First-principles data

crystal, space group, case, theory, remark, result
Pd₂Fe₃, P4/mmm, "substitutional Pt on the Pd site (site 2 of 2), 25% Pt", HSE06 hybrid DFT, -, electronic density of states near the Fermi level (within about 0.4 eV) 0.383 states/eV per atom; spin polarisation near the Fermi level -49.33 %; cell spin magnetic moment 20.59 Bohr magnetons; largest single-site spin moment (m_max) 3.494 Bohr magnetons
Al₃GaP₂As₂, Cmm2, "neutral P-on-As antisite defect, 32-atom cell, from the pure elements", OFR2, doubtful: it includes the strain energy of another functional's geometry, formation enthalpy -0.2 eV
Ta₄HfC₅ (001), I4/mmm, 11.2 Å film, GAM, doubtful: it includes the strain energy of another functional's geometry, surface energy 1.3 J/m^2
ordered Cd₀.₅Zn₀.₅S (010), Cm, 3.9 Å film, HISS, -, calculated bandgap 3.9 eV
PdTl₂Br₄, P4/mmm, "neutral Pd vacancy, 28-atom cell", r2SCAN meta-GGA, -, mean radial displacement of the defect's first coordination shell (positive outward) 0.382 angstrom; maximum host-atom displacement 0.382 angstrom
ordered PbSe₀.₇₅Te₀.₂₅, C2/m, "neutral Te-on-Pb antisite defect (site 1 of 5), 32-atom cell, from the pure elements", HSE06 hybrid DFT, -, formation enthalpy 2.1 eV
VB₃ (112̄0), R3̄m, 4.4 Å film, HSEsol, doubtful: it includes the strain energy of another functional's geometry, surface energy 3.6 J/m^2
CaSrNI (112̄0), R3̄m, 7.7 Å film, PBEsol+D3(BJ), -, VBM depth below vacuum 3.2 eV
Pt₉YMg₂, P4/mmm, -, r2SCAN meta-GGA, -, lattice constant a 4.000 angstrom; lattice constant c 11.89 angstrom
ordered PdGe₀.₅Si₀.₅, P4mm, "substitutional Pt on the Pd site (10-fold site), 1 in 16", vdW-DF3-opt1, -, electronic density of states near the Fermi level (within about 0.4 eV) 0.271 states/eV per atom
CrPdAs, Pnma, -, HSE06 hybrid DFT, -, electronic density of states near the Fermi level (within about 0.4 eV) 0.250 states/eV per atom; spin polarisation near the Fermi level 8.04 %; largest single-site spin moment (m_max) 3.638 Bohr magnetons
Ni₂Ta₃ (110), I4/mmm, 6.7 Å film, r2SCAN meta-GGA, -, calculated bandgap 0.0 eV
Pt3NiSe8, R-3m, -, DFT-LDA, -, electronic density of states near the Fermi level (within about 0.4 eV) 0.247 states/eV per atom
SnNiY, P31m, "neutral Ni vacancy (next to 6 Sn and 3 Y), 27-atom cell", HSE06 hybrid DFT, -, electronic density of states near the Fermi level (within about 0.4 eV) 0.379 states/eV per atom
Al₆Co₅Fe, Cmmm, -, HSE06 hybrid DFT, -, calculated bandgap 0.0 eV
Bi2SSe2, Pnma, "(001) surface, 11.2 Å film", DFT (PBEsol), -, VBM depth below vacuum 5.4 eV
Al₃Ga₂PAs₄ (112̄0), R3m, 6.0 Å film, DFT (PBEsol), -, surface energy 0.8 J/m^2
BaTiO3, Pm, "Ge substituting for O (next to 1 Ti), 1 in 18", HSE06 hybrid DFT, -, substitutional energy 9.0 eV
IrInO4, I41md, "neutral In vacancy, 24-atom cell", DFT (PBEsol), -, electronic density of states near the Fermi level (within about 0.4 eV) 0.607 states/eV per atom
WTa, P1̄, -, r2SCAN+rVV10, -, cell volume per atom 17 Å^3/atom
Al₂CoIr₂HfTi₂, P4̄m2, -, HSE06 hybrid DFT, -, calculated bandgap 0.0 eV
PtPd₅Sc₂Si, Cm, -, SevenNet-l3i5 (machine-learned potential), -, K0 134 GPa
Cs₂HOCl (010), P2₁/m, 9.3 Å film, revTPSS, -, E_vac − E_CBM 1.1 eV
NiCo₂TiSi₂, Pmn2₁, -, r2SCAN meta-GGA, -, formation energy -0.5 eV per atom
B₇N₄P₃, Cm, "isolated sheet, 2 layers", HSE06+D3, -, calculated minimum direct energy gap 1.865 eV
ZnSr₂O₃, Immm, "substitutional P on the O site (next to 1 Zn), 1 in 15", r2SCAN+D4, -, cell spin magnetic moment 1 Bohr magnetons; largest single-site spin moment (m_max) 0.365 Bohr magnetons
vacancy-ordered double perovskite HfRb₂Cl₆, Fm3̄m, -, DFT (PBEsol), -, cell volume per atom 29 Å^3/atom
Sr2Bi2O2S3, C2/m, -, r2SCAN meta-GGA, -, cell volume per atom 23 Å^3/atom
Cd₂Mg₂SeTe₃, Pm, -, r2SCAN meta-GGA, -, hole effective mass (harmonic mean over directions) 0.445 mₑ; Voigt–Reuss–Hill shear modulus 14.03 GPa; modulus of elasticity (Hill average) 37.80 GPa; ν (Hill average) 0.347; longitudinal wave velocity of the polycrystalline aggregate 3.581 km/s; vt (polycrystal) 1.732 km/s
ThFr₂I₆ (0001), P3̄m1, 13.7 Å film, PET-MAD-S 1.6+D3(BJ) (machine-learned potential), -, surface energy 0.1 J/m^2
AlCo₈ (100), I4/mmm, 11.1 Å film, HSE06 hybrid DFT, -, calculated bandgap 0.0 eV
GaIn₂P₂Sb (100), I4̄m2, 6.3 Å film, DFT-LDA, doubtful, WF 4.8 eV